Task: estimate the r2SCAN ΔSCF result for a Zn atom (neighbours O at 1.91, 1.92, 1.96 and 2.14 Å; nearest metal In at 3.03 Å) in a-InGaZnO<sub>4</sub> (defect-free, quenched sample 1) (remark: not checked against measurements; a learned potential made the glass).
Answer: core-electron binding energy shift ΔCEBE of Zn 2p from the Zn mean in the defect-free film 0.46 eV